We ran r2SCAN meta-GGA on the V_N⁰ defect (site 1 of 3) in Al4N3P (P3m1, no. 156) (32 atoms/cell) and found that its mean outward shift of the defect site's first shell of neighbours is -0.048 Å and its largest shift of a host atom is 0.216 Å.

We ran DFT (PBEsol) on the V_Se⁰ defect (site 1 of 4) in SSeZn2 (Cm, no. 8) (32-atom simulation cell, with respect to the elemental phases) (remark: doubtful: it relaxed to a cell whose proportions differ from the given one's by over 8%) and found that its formation energy is 3.24 eV.

We ran PET-OMat-S (machine-learned potential) on the V_La⁰ defect in Ca4La (R-3m, no. 166) (35-atom supercell, Ca-rich conditions) and found that its formation energy is 1.25 eV.

When the (10-10) surface plane of GeInO3 (P-31m, no. 162) (9.2 Å slab) is calculated with HSE06 hybrid DFT, the calculated band gap is 2.51 eV.

When ZrSi2C3 (Cm) is calculated with AM05, the calculated band gap is 0.31 eV.

We ran PET-OMAD-S (machine-learned potential) on ClI5NbRb (P1, no. 1) and found that its formation energy is -0.96 eV per atom.

We ran r2SCAN+rVV10+SOC on Nb7Ta (I4/mmm, no. 139) and found that its density of states within about 0.4 eV of the Fermi level is 1.364 states/eV per atom.

When the (100) surface plane of CdHg2STe2 (Imm2, no. 44) (11.2 Å slab) is calculated with rSCAN (remark: doubtful: it includes the strain energy of another functional's geometry), the surface energy is 0.20 J/m².

We ran sX-LDA on the (11-20) surface plane of AsAuHLa (P3m1, no. 156) (8.7 Å slab) and found that its calculated band gap is 0.96 eV.

We ran PET-OMat-S (machine-learned potential) on the (10-10) surface of NaGeSb (P63mc) (3.5 Å film) and found that its surface energy is 0.37 J/m².

When AlFeMn2Nb2 (Cmcm, no. 63) is calculated with DFT (PBEsol), the density of states within about 0.4 eV of the Fermi level is 0.988 states/eV per atom, the spin polarisation near the Fermi level is 33.95 %, the shear modulus (Hill average) is 102.2 GPa, the Young's modulus (Hill average) is 265.0 GPa, the highest zone-centre vibration of the computed cell is 450.1 cm⁻¹ and the largest spin moment on one atom is 1.525 μB.

When the (10-10) surface plane of LuPtSn (P-62m, no. 189) (6.4 Å slab) is calculated with r2SCAN meta-GGA, the density of states within about 0.2 eV of the Fermi level is 0.634 states/eV per atom.